Simulation summary

formula & space group & method & total energy with respect to the P3121 structure [meV atom⁻¹] \\
\hline
rutile-type O$_{2}$Si & - & non-SCC DFTB (tight binding) & 164.2 \\
BeF2 & Fm-3m & SevenNet-0 (machine-learned potential) & 964.3 \\